| Compound | Case | Theory | Remark | Result |
|---|---|---|---|---|
| polar orthorhombic (Pca21) Hf0.5Zr0.5O2 with uncompensated vacancies on 1.56% of the O sites | stress-free, one quasi-random Hf16Zr16O63 cell | HSE06 | not checked against measurements | mean static dielectric constant at fixed strain 22.6; tr(ε_∞)/3 4.72; static dielectric constant for E ∥ a (long axis), clamped cell 19.7; ε_22(0), electronic plus ionic, at fixed strain 24.4; low-frequency dielectric constant along [001], the polar axis, at constant strain 23.8 |
| polar orthorhombic (Pca21) HfO2 with Sr on 3.12% of the cation sites and compensating vacancies on 1.56% of the O sites | (001) film at +2% biaxial strain, one quasi-random Hf31SrO63 cell | r2SCAN | not checked against measurements | mean static dielectric constant at fixed strain 24.9; out-of-plane static dielectric constant at fixed strain 26.0; tr(ε_∞)/3 4.63; static dielectric constant for E ∥ a (long axis), clamped cell 20.8; ε_22(0), electronic plus ionic, at fixed strain 27.8; low-frequency dielectric constant along [001], the polar axis, at constant strain 26.0 |
| monoclinic (P21/c) ZrO2 with Mg on 3.12% of the cation sites and Mo on 3.12% of the cation sites | stress-free, one quasi-random Zr30MgMoO64 cell | r2SCAN | - | mean static dielectric constant at fixed strain 20.8; smallest principal value of ε_r^S (static) 16.8; intermediate principal component of the static permittivity tensor (clamped) 21.8; highest principal component of the static clamped-strain permittivity 23.7 |
| monoclinic (P21/c) Hf0.5Zr0.5O2 with Ga on 6.25% of the cation sites and compensating vacancies on 1.56% of the O sites | clamped to the polar phase's (001) plane at -1% biaxial strain, in its own lowest orientation, one quasi-random Hf15Zr15Ga2O63 cell | LDA | not checked against measurements | mean static dielectric constant at fixed strain 18.1; ε_⊥ at constant strain (long axis ∥ film normal, twofold axis in the film plane) 15.6; tr(ε_∞)/3 5.11; smallest principal value of ε_r^S (static) 15.2; intermediate principal component of the static permittivity tensor (clamped) 19.2; highest principal component of the static clamped-strain permittivity 20.0 |